ordered AlAs0.25Sb0.75 (space group P-4m2, #115) was studied in SCAN0, where its calculated bandgap equals 2.25 eV. Within HSE06 hybrid DFT, In3Ga2P4As (space group Imm2, #44) (-1.5% biaxial strain in the (001) plane) is found to have a calculated bandgap of 1.39 eV. Within DFT (PBEsol), LaEr2Ga (space group P4/mmm, #123) is found to have a calculated bandgap of 0.00 eV. cubic Mn2RuSn (space group F-43m, #216) (-1% biaxial strain in the (111) plane) was studied in HISS, where its calculated bandgap equals 0.00 eV. Experimentally, GeS2 (amorphous) has an optical gap of 3.2 eV (298 K, approximate). GeS2 (space group I-42d, #122) was studied in HISS, where its calculated bandgap equals 4.34 eV. AgAu5Cd2 (space group I4/mmm, #139) (on the lattice of AgAu5In2) was studied in HISS (remark: doubtful: it relaxed to a cell whose proportions differ from the given one's by over 8%), where its calculated bandgap equals 0.00 eV. Within HSE06 hybrid DFT, CsMgAuSe2 (space group P2/c, #13) is found to have a calculated bandgap of 3.10 eV. Within HSE06 hybrid DFT, NaRbKAs (space group F-43m, #216) is found to have a calculated bandgap of 0.31 eV. Mg4ZnS3Se2 (space group R3m) was studied in SCAN0, where its calculated bandgap equals 4.27 eV. InGa2Sb3 (space group I-4m2, #119) was studied in GW (G0W0@HSE06), where its calculated bandgap equals 0.72 eV. PtNiCuAl3 (space group Amm2) was studied in DFT (PBEsol), where its calculated bandgap equals 0.00 eV. When unstrained LiZnAs (F-43m) is measured, the band gap is 1.5 eV (direct). Nowotny–Juza LiZnAs (-2% uniaxial strain along [110]) was studied in HSE06 hybrid DFT, where its calculated bandgap equals 1.54 eV. ZrTiAgIn (space group P4mm) was studied in HSEsol, where its calculated bandgap equals 0.00 eV. Within HSE06 hybrid DFT, BeCd2O3 (space group Imm2) (-2.4% biaxial strain in the (001) plane) is found to have a calculated bandgap of 1.94 eV. MgCd3O4 (space group I4/mmm) was studied in WC, where its calculated bandgap equals 0.00 eV. InGaSSe (space group P6_3mc, #186) (+0.75% shear strain between [1-100] and [0001]) was studied in HISS, where its calculated bandgap equals 2.01 eV.